First-principles data

Q: What does PBE+D4 give for ordered Mg0.25Zn0.75S (space group #6) (Pm configuration, 33% heteroatomic pairs) (remark: doubtful: it includes the strain energy of another functional's geometry)?
A: The formation energy per atom is -1.1 eV per atom.

Q: What does PBEsol give for rutile NiF2?
A: The formation energy per atom is -1.6 eV per atom.
Experiment gives it a formation enthalpy of -652 kJ/mol (rutile).